DFT results

crystal; space group; case; functional; result
YAlSi(101); I41md, tetragonal; -; r2SCAN+rVV10; surface energy σ 1.42 J/m2
KAg2SbS4; I-42m, tetragonal; -; HSE06+D3; formation energy -0.47 eV per atom
Hg2CdSe2S; Cmc21, orthorhombic; -; r2SCAN+rVV10; "shear modulus μ 13 GPa; modulus of elasticity 37 GPa"
Heusler AgAuZn2(221); -; -; DFT-r2SCAN; surface energy σ 1.01 J/m2
In3GaO6; R-3, rhombohedral; -; DFT-HSE06; "computed direct gap E_g^dir 3.12 eV; density ρ 6.97 g cm⁻³; E_hull (compound itself excluded from the hull) 26 meV/atom"
CuGe12Si17P2; P1, triclinic; no spin; DFT-r2SCAN; formation energy 0.01 eV per atom
scheelite-type BaWO4; I41/a, tetragonal; -; derived from HSE06, and from the study of self-trapping (r2SCAN, with the carrier's self-interaction removed), with any spin-orbit correction; computed E_g (incl. any SOC shift) − small electron polaron level depth 3.87 eV
TaTe4(210); P4/mcc, tetragonal; -; r2SCAN+rVV10; surface energy σ 0.30 J/m2
MgPt2Al; Fm-3m; (110) surface; DFT-r2SCAN; work function Φ 4.48 eV
Sc2CdN; Cmcm, orthorhombic; -; DFT-r2SCAN; formation energy -1.21 eV per atom
Mg3Ga2Ge3(111); Pnma, orthorhombic; -; DFT-r2SCAN; surface energy σ 0.69 J/m2
Np2Ir3Ge; P63/mmc; -; DFT-r2SCAN; "largest atomic magnetic moment 3.34 Bohr magnetons; μ_0M 0.00 T; absolute value of the spin polarization at E_F 0.00 %; ferromagnetic stabilization energy relative to the lowest competing magnetic order -43 meV per magnetic atom"